monoclinic TaWReS6 [Cm, no. 8] was studied in LDA, where its theoretical min. direct gap equals 1.060 eV.

Within HSE06, the (11-20) surface of Rb2NaRhCl6 [P-3m1] (10.4 Å film) is found to have a theoretical min. direct gap of 3.199 eV.

monoclinic Pd3Zn2O8 [C2/m, no. 12] was studied in HISS, where its theoretical min. direct gap equals 3.675 eV and its hole eff. mass (directional harmonic avg.) equals 3.755 m_e.

Within HISS, monoclinic InAlCl6 [C2, no. 5] is found to have a theoretical min. direct gap of 6.090 eV.

Within optPBE-vdW, Ag3AsS4 [I-42m] is found to have a theoretical min. direct gap of 0.567 eV.

the orthorhombic Sr2La2O5(001) surface [Cmce, no. 64] (10.2 Å film) was studied in SOGGA, where its theoretical min. direct gap equals 2.650 eV.

Within GW (G0W0 from r2SCAN), Ga4TeSeS2 [Pm] is found to have a theoretical min. direct gap of 2.134 eV.

monoclinic SrZn2F6 [C2/m, no. 12] was studied in HISS, where its theoretical min. direct gap equals 8.355 eV.

A 2D sheet of monoclinic ZrPt2S2Se4 [Cm, no. 8] (1 layer) was studied in LDA, where its theoretical min. direct gap equals 1.019 eV.

Within HSE06, the rhombohedral Sn2Se3(0001) surface [R-3c, no. 167] (13.0 Å film) is found to have a theoretical min. direct gap of 0.723 eV.

the cubic CsKSiH6(110) surface [F-43m, no. 216] (8.6 Å film) was studied in HSE06, where its theoretical min. direct gap equals 3.154 eV.

Within rev-vdW-DF2, a sheet of WMoTe4 [Cmm2] (2 layers) is found to have a theoretical min. direct gap of 1.065 eV.

the hexagonal YTlSSe(11-20) surface [P6_3mc, no. 186] (10.1 Å film) was studied in HSE06, where its theoretical min. direct gap equals 2.549 eV.

A 2D sheet of monoclinic Sb6S4Te5 [Cm, no. 8] (2 layers) was studied in HSE06+D3(BJ), where its theoretical min. direct gap equals 0.906 eV and its hole eff. mass (directional harmonic avg.) equals 0.638 m_e.

Within HSEsol, tetragonal Al2TeSe4 [I4/m, no. 87] is found to have a theoretical min. direct gap of 2.646 eV and a hole eff. mass (directional harmonic avg.) of 0.958 m_e.

Within HSE06, SrMg2H6 [P-31m] is found to have a theoretical min. direct gap of 4.027 eV.

Within vdW-DF-cx, Pb5SnS4Se2 [P-3m1] is found to have a theoretical min. direct gap of 0.187 eV.

Within HISS, orthorhombic Rb3AuSn4 [Pmmn, no. 59] is found to have a theoretical min. direct gap of 1.318 eV.

Within HSE12s, RbAuS2 [P4/mbm] is found to have a theoretical min. direct gap of 2.687 eV.

Within vdW-DF2, Bi2SSe2 [Pnma] is found to have a theoretical min. direct gap of 1.100 eV.

The (100) surface of TiGeO4 [I-4m2] (9.3 Å film) was studied in HSE06, where its theoretical min. direct gap equals 4.488 eV.

MgPb2SnSe4 [C2/m] was studied in HSE06, where its theoretical min. direct gap equals 0.972 eV.

A 2D sheet of monoclinic HfSSe [Cm, no. 8] (2 layers) was studied in HSE06+D3, where its theoretical min. direct gap equals 1.568 eV.

Within r2SCAN+D3(BJ)-ATM, a 2D sheet of monoclinic AsSBr [P2_1/m, no. 11] (2 layers) is found to have a theoretical min. direct gap of 1.714 eV.